{"formula": "(110) BaHg₂ surface", "sg": "Imma, #74", "case": "10.8 Å slab", "xc": "r2SCAN+D3(BJ)+SOC", "remark": "doubtful: it includes the strain energy of another functional's geometry", "surface energy γ [J/m²]": 0.73}
{"formula": "ZrAg5", "sg": "C2/m", "case": "(110) surface, 11.0 Å film", "xc": "HISS", "remark": "doubtful: it includes the strain energy of another functional's geometry", "surface energy γ [J/m²]": 1.28}
{"formula": "(100) ordered HgSe₀.₅Te₀.₅ surface", "sg": "Pmn2₁, #31", "case": "4.5 Å slab", "xc": "DFT (PBEsol)", "surface energy γ [J/m²]": 0.14}
{"formula": "(112̄0) HfNi₂As₂ surface", "sg": "P3̄m1, #164", "case": "5.9 Å slab", "xc": "vdW-DF-C09", "remark": "doubtful: it includes the strain energy of another functional's geometry", "surface energy γ [J/m²]": 1.69}
{"formula": "(110) CaMgYZn surface", "sg": "F4̄3m, #216", "case": "5.2 Å slab", "xc": "DFT (PBEsol)", "surface energy γ [J/m²]": 0.71}
{"formula": "(010) Fe₅Si surface", "sg": "Cmmm, #65", "case": "17.7 Å slab", "xc": "N12", "remark": "doubtful: it includes the strain energy of another functional's geometry", "surface energy γ [J/m²]": 3.03}
{"formula": "(001) Ag₄Al₇ surface", "sg": "C2/m, #12", "case": "19.7 Å slab", "xc": "DFT (PBEsol)", "surface energy γ [J/m²]": 1.15}
{"formula": "hcp Ag", "sg": "P63/mmc", "case": "(10-11) surface, 10.9 Å film", "xc": "hybrid DFT (HSE06)", "remark": "doubtful: it includes the strain energy of another functional's geometry", "surface energy γ [J/m²]": 0.81, "measured": "Ag (Fm-3m): mean surface energy = 1.14 J/m² (crystal-vapour)"}
{"formula": "NiAsS", "sg": "Pca21", "case": "(100) surface, 11.2 Å film", "xc": "DFT (r2SCAN)", "surface energy γ [J/m²]": 0.48}
{"formula": "(112̄0) La₃P₂S surface", "sg": "P3̄m1, #164", "case": "10.5 Å slab", "xc": "optB86b-vdW", "remark": "doubtful: it includes the strain energy of another functional's geometry", "surface energy γ [J/m²]": 1.37}
{"formula": "(112̄0) BaCuBi surface", "sg": "P6̄m2, #187", "case": "4.6 Å slab", "xc": "hybrid DFT (HSE06)", "remark": "doubtful: it includes the strain energy of another functional's geometry", "surface energy γ [J/m²]": 0.57}
{"formula": "(010) ordered Cd₀.₇₅Hg₀.₂₅Se surface", "sg": "Pmn2₁, #31", "case": "14.9 Å slab", "xc": "DFT (PBEsol)", "surface energy γ [J/m²]": 0.24}
{"formula": "CaRu4Ge6", "sg": "I-42m", "case": "(001) surface, 9.1 Å film", "xc": "vdW-DF3-opt1", "remark": "doubtful: it includes the strain energy of another functional's geometry", "surface energy γ [J/m²]": 1.76}
{"formula": "(112̄0) Hf₂PtNiSi₂ surface", "sg": "R3m, #160", "case": "4.2 Å slab", "xc": "PET-OMat-S+D3(BJ) (machine-learned potential)", "surface energy γ [J/m²]": 2.37}
{"formula": "(101) HfCuGe₂ surface", "sg": "P4/nmm, #129", "case": "6.9 Å slab", "xc": "DFT (PBEsol)", "surface energy γ [J/m²]": 1.82}
{"formula": "(110) Mg₃Pd₂In surface", "sg": "P4/mmm, #123", "case": "8.7 Å slab", "xc": "rev-vdW-DF2", "remark": "doubtful: it includes the strain energy of another functional's geometry", "surface energy γ [J/m²]": 1.05}
{"formula": "LaPtAuSi2", "sg": "P4/nmm", "case": "(100) surface, 12.9 Å film", "xc": "DFT (PBEsol)", "surface energy γ [J/m²]": 1.46}
{"formula": "Sc3PdNi2", "sg": "P4/mmm", "case": "(110) surface, 4.5 Å film", "xc": "DFT (PBEsol)", "surface energy γ [J/m²]": 1.33}
{"formula": "(311) α-CaF₂ surface", "case": "6.5 Å slab", "xc": "hybrid DFT (HSE06)", "surface energy γ [J/m²]": 0.88, "measured": "CaF2 (Fm-3m): surface energy = 0.45 J/m² (298 K)"}
{"formula": "(100) BaZn₂Al₅ surface", "sg": "Immm, #71", "case": "8.5 Å slab", "xc": "hybrid DFT (HSE06)", "remark": "doubtful: it includes the strain energy of another functional's geometry", "surface energy γ [J/m²]": 0.67}
{"formula": "(100) Ga₃N₂P surface", "sg": "Imm2, #44", "case": "5.1 Å slab", "xc": "DFT (PBEsol)", "surface energy γ [J/m²]": 1.23}
{"formula": "CaTiIr2Ge", "sg": "I-4m2", "case": "(100) surface, 4.0 Å film", "xc": "mBEEF", "remark": "doubtful: it includes the strain energy of another functional's geometry", "surface energy γ [J/m²]": 1.49}
{"formula": "(110) WCu₄Al₃ surface", "sg": "P4/mmm, #123", "case": "5.8 Å slab", "xc": "hybrid DFT (HSE06)", "remark": "doubtful: it includes the strain energy of another functional's geometry", "surface energy γ [J/m²]": 1.41}
{"formula": "Ta4W", "sg": "I4/m", "case": "(100) surface, 10.9 Å film", "xc": "DFT (PBEsol)", "surface energy γ [J/m²]": 3.17}